First-principles data

Task: estimate the DD-RSH-CAM result for a F dopant on an O site (F_O) in monoclinic HfO2 [P2_1/c] (on the 4e site with 3 Hf + 1 O neighbours at a mean 2.19 Å).
Answer: r_min(F–Hf), charge state q = +1 2.14 Å, F off-site displacement, q = +1 0.07 Å, r_min(F–Hf), charge state q = 0 2.18 Å, F off-site displacement, q = 0 0.06 Å, r_min(F–Hf), charge state q = -1 2.12 Å and F off-site displacement, q = -1 0.32 Å